DFT results

1. 3R-TaSe2: HSE06+D3(BJ) density of states within about 0.2 eV of the Fermi level 0.607 states/eV per atom, mean Fermi velocity 3.550 10⁵ m/s
2. VP4 (space group C2/c): DFT-PBEsol density of states within about 0.2 eV of the Fermi level 0.447 states/eV per atom
3. TcCsCl6 (space group R-3m, #166): DFT-PBEsol density of states within about 0.2 eV of the Fermi level 1.139 states/eV per atom
4. Cu2NiCo3 (space group P4mm, #99), (001)-plane biaxial strain: -0.5%: SCAN+rVV10 density of states within about 0.2 eV of the Fermi level 0.621 states/eV per atom, spin polarisation near the Fermi level -54.42 %, largest spin moment on one atom 1.887 μB
5. EuAuTeF (space group P4/nmm): PBEsol+SOC density of states within about 0.2 eV of the Fermi level 1.029 states/eV per atom, largest spin moment on one atom 6.571 μB, largest orbital moment on one atom, in size 0.167 μB
6. MoNiAg2Al6 (space group Amm2), -3% uniaxial strain along [100]: DFT (LDA) density of states within about 0.2 eV of the Fermi level 0.367 states/eV per atom
7. In4CdPd (space group P4/mmm, #123): LDA+SOC density of states within about 0.2 eV of the Fermi level 0.359 states/eV per atom
8. Al2Y6O (space group Fm-3m, #225): DFT (r2SCAN) density of states within about 0.2 eV of the Fermi level 0.862 states/eV per atom, shear modulus (Hill average) 39.91 GPa, Young's modulus (Hill average) 99.54 GPa, elastic constant C11 107.6 GPa, elastic constant C12 44.49 GPa, elastic constant C44 46.69 GPa
9. Cr4Ta5 (space group I4/mmm, #139), (110)-plane biaxial strain: -2%: DFT (r2SCAN) density of states within about 0.2 eV of the Fermi level 0.770 states/eV per atom, mean in-plane stress, positive in tension -6.705 GPa
10. InNi4 (space group Imma, #74): DFT (r2SCAN) density of states within about 0.2 eV of the Fermi level 0.766 states/eV per atom, spin polarisation near the Fermi level -43.14 %, largest spin moment on one atom 0.518 μB
11. VLiCs2I6 (space group P-3m1, #164): DFT-PBEsol density of states within about 0.2 eV of the Fermi level 0.656 states/eV per atom, spin polarisation near the Fermi level 100 %, largest spin moment on one atom 1.919 μB
12. EuCsTe2 (space group P63/mmc, #194): DFT (r2SCAN) density of states within about 0.2 eV of the Fermi level 0.802 states/eV per atom, spin polarisation near the Fermi level 76.89 %, largest spin moment on one atom 6.287 μB
13. MoReS4, sheet: DFT (r2SCAN) density of states within about 0.2 eV of the Fermi level 0.595 states/eV per atom
14. CaIrO3 (space group P6322), +1% biaxial strain in the (0001) plane: hybrid DFT (HSE06) density of states within about 0.2 eV of the Fermi level 0.388 states/eV per atom, energy relative to the unstrained cell 1.708 meV/atom, mean in-plane stress, positive in tension 1.971 GPa
15. AgNi4Ca2Sb3 (space group P-4m2, #115): hybrid DFT (HSE06) density of states within about 0.2 eV of the Fermi level 0.406 states/eV per atom
16. Sr3PtIn3Sn2 (space group P-62m), +0.5% uniaxial strain along [0001]: mBEEF density of states within about 0.2 eV of the Fermi level 0.367 states/eV per atom